DFT results

The (100) surface of CoBe (space group Pm-3m) (no spin) was studied in DFT-PBE, where its surface energy equals 2.74 J/m2.
the (001) intermetallic BaSrPtAg surface (space group Pmmn) was studied in DFT-PBE, where its work function equals 1.99 eV.
Within DFT-HSE06, the gallium aluminum antimonide Ga<sub>3</sub>AlSb<sub>4</sub> (space group P-43m) is found to have a calculated band gap of 1.06 eV.
The neutral N vacancy in perovskite LaWN<sub>3</sub> was studied in DFT-r2SCAN, where its change of the net moment by a vacancy equals 0.00 μB.
intermetallic Li<sub>2</sub>RhPb (space group F-43m) was studied in r²SCAN+rVV10, where its net magnetic moment equals 0.00 μB/atom.
Within DFT-r2SCAN, the (01-12) surface of lithium yttrium copper phosphide LiYCu<sub>2</sub>P<sub>2</sub> (space group P-3m1) is found to have a surface energy of 0.83 J/m2.
intermetallic La<sub>2</sub>Mg<sub>3</sub>Ag (space group P4<sub>3</sub>32) was studied in DFT-r2SCAN, where its density equals 4.81 g/cm³, its energy above competing phases equals 25 meV/atom, its cohesive energy equals 2.83 eV/atom and its states at Fermi level equals 0.64 per eV per atom.
Within r²SCAN+rVV10, MgGaAlTe4 (space group I-4) is found to have a volume of 31.8 Å³/atom.
Within PBEsol, Si: the Si(001) surface with 1 F, 1 Si and 1 H added, structure f6291b is found to have an energy from the start of -0.15 eV.
Within r²SCAN+rVV10, against HSE06's band edges, Na on the Pb site in tetragonal CsPb<sub>2</sub>Cl<sub>5</sub> is found to have a defect's donor level, below the conduction-band bottom of 4.80 eV, a defect's acceptor level, above the valence-band top of 1.07 eV and a defect's deepest level, from the nearer band edge of 1.07 eV.
the samarium yttrium palladium antimonide Sm<sub>3</sub>Y<sub>2</sub>Pd<sub>2</sub>Sb (space group Pna2<sub>1</sub>) was studied in DFT-r2SCAN, where its density equals 7.36 g/cm³, its energy above competing phases equals 71 meV/atom and its states at Fermi level equals 0.75 per eV per atom.
Within DFT-r2SCAN, NaBe12S12Cl (space group R3) is found to have a formation energy of -1.19 eV/atom.